DFT results

PdAgSn₄ [P4/mmm, #123]; HISS; density of electronic states g(E) within roughly 0.2 eV on either side of the Fermi level 0.317 states/eV per atom
YCuPb, slab cut parallel to the (101̄0) plane, about 8 Å thick, with Ni for the outermost Cu; hybrid DFT (HSE06); density of electronic states g(E) within roughly 0.2 eV on either side of the Fermi level 0.528 states/eV per atom
Pd3Sn [I4/mmm], (100) surface, 4.1 Å film; DFT-PBEsol; density of electronic states g(E) within roughly 0.2 eV on either side of the Fermi level 0.609 states/eV per atom
Fe₄Zn₃, slab cut parallel to the (001) plane, about 10 Å thick ({100} on the underlying cubic axes), with In for the outermost Zn; DFT (LDA); density of electronic states g(E) within roughly 0.2 eV on either side of the Fermi level 1.011 states/eV per atom; spin polarisation in the vicinity of the Fermi level 10.14 %; maximum site-projected spin moment 2.001 μB
(001)-oriented IrPdSi₂ surface [P2₁/m, #11], 12.1 Å film; r²SCAN+SOC; density of electronic states g(E) within roughly 0.2 eV on either side of the Fermi level 0.297 states/eV per atom
Au₂SbTe [R3̄m, #166]; r²SCAN+SOC; density of electronic states g(E) within roughly 0.2 eV on either side of the Fermi level 0.481 states/eV per atom; avg. Fermi velocity vF 9.392 10⁵ m/s
MnAu8Cu2, (110) film, about 8 Å thick (on the ordered crystal's own axes), with Ag for the outermost Au; WC; density of electronic states g(E) within roughly 0.2 eV on either side of the Fermi level 0.355 states/eV per atom; maximum site-projected spin moment 4.138 μB
La2AlSi [P21/m], (100) surface, 17.5 Å film; WC; density of electronic states g(E) within roughly 0.2 eV on either side of the Fermi level 1.116 states/eV per atom